Calculated properties

DFT-r2SCAN predicts that B1 LuS has a bulk modulus of 111 GPa.